We ran r2SCAN+rVV10 on wurtzite AlN doped with 50% Sc on the cation sites, with the dopants aligned in continuous columns along the c axis (stress-free, Al24Sc24N48 cell) and found that its (Z*_11 + Z*_22)/2 of Al, mean, with axis 3 along c is 2.71 e, its mean c-axis Born effective charge of Al is 2.71 e, its (Z*_11 + Z*_22)/2 of Sc, mean, with axis 3 along c is 3.05 e, its mean c-axis Born effective charge of Sc is 3.31 e, its (Z*_11 + Z*_22)/2 of N, mean, with axis 3 along c is -2.88 e and its mean c-axis Born effective charge of N is -3.01 e.

We ran r2SCAN+rVV10 on the reaction HfCp2Cl2 → HfC10H10Cl* + Cl* (HfCp2Cl2 = dichlorobis(cyclopentadienyl)hafnium) on amorphous HfO2 surface bearing 6.7 OH groups per nm² (1.19 nm² cell) (remark: one patch of a glass that a learned potential made; the saddle covers only part of the step) and found that its Bader partial charge on the reacting O atom in the transition-state structure is -1.28 e and its Bader partial charge on the reacting Cl atom in the transition-state structure is -0.70 e.

We ran ωB97M-V//ωB97X-D3(BJ) on the gas-phase dissociation SnHEt → SnEt + H (remark: not checked against measurements) and found that its BDE(0 K) is 2.61 eV.

We ran r2SCAN on r2SCAN+rVV10 geometries on a vacuum-separated ZrO2 (011) slab containing 3 cation planes and constructed from the non-centrosymmetric orthorhombic structure (space group Pca2_1) (polar axis c, bare, faces named by its polarization as cut) (remark: not checked against measurements; the film left that phase as it relaxed, and what it became depends on the search) and found that its slab energy in excess of the bulk crystal divided by the total area of both surfaces is 1.423 J/m2, its energy above the bulk monoclinic (P21/c) polymorph is 1170.0 meV per cation and its E_vac at the face with positive polarisation charge referenced to E_vac at the face with negative polarisation charge is -1.33 eV.